DFT results

[r2SCAN] silicon(IV) oxide (P3_121, no. 152), α-quartz structure, uniaxial strain perpendicular to the (10-10) plane, in-plane lattice parameters fixed: Si-O bond length (most elongated bond of this type) under a tensile strain of 24% = 1.713 Å, Si-O bond length (most elongated bond of this type) under a tensile strain of 27% = 1.734 Å, Si-O bond length (most elongated bond of this type) under a tensile strain of 30% = 1.758 Å, Si-O bond length (most elongated bond of this type) under a tensile strain of 33% = 1.783 Å, Si-O bond length (most elongated bond of this type) under a tensile strain of 36% = 1.811 Å, Si-O bond length (most elongated bond of this type) under a tensile strain of 36.8% = 1.853 Å